First-principles data

Within r2SCAN meta-GGA, an O atom (bonded to 2 In, 1 Ga and 1 Zn; 2.49 Å from the defect) at interstitial H (charge -1; as a hydroxyl; nearest metals Ga at 2.4 Å, Zn at 2.6 Å, Ga at 2.6 Å, Ga at 2.6 Å and In at 2.9 Å) in amorphous In-Ga-Zn oxide (In:Ga:Zn = 2:1:1) (remark: not checked against measurements; a learned potential made the glass; the structure isn't a minimum in HSE06; metals trap two of the electrons, and in HSE06 such forms are almost never as stable as charge +1; includes a lasting rearrangement of the glass; without the cell's charged background, about 0.2 eV higher per unit of positive charge; with the core hole its sign may differ) is found to have an initial-state chemical shift of the O 1s binding energy from its mean in the defect-free film of 0.48 eV and an initial-state ΔBE(O 1s) vs. the same atom without the defect of -0.36 eV.
Within r2SCAN+rVV10, the reaction Br* + H* → HBr(g) (recombinative desorption) at the two atoms of the upper terrace's last dimer (Ge-Br and Ge-H) on stepped Si(001)-(2×1) with rebonded SB steps, H-terminated except at the reaction site (4.73 nm² surface cell) (remark: the saddle may be that of another motion) is found to have a change in activation barrier due to zero-point energy of -0.05 eV.
Within PW6B95-D3(BJ)//ωB97X-D3(BJ), the prereaction complex for the addition MoO2I2(g) + H2O(g) → MoO(OH)2I2(g) (singlet state) (remark: not checked against measurements) is found to have a H(298 K) − ΣH(free reactants, 298 K) of -27.5 kJ mol⁻¹.
gaseous RuF(CO) (name: carbonylfluororuthenium) was studied in B2GP-PLYP-D3(BJ)//ωB97X-D3(BJ) (remark: not checked against measurements; a ground state's spin is unsure), where its first adiabatic ionization energy equals 8.86 eV.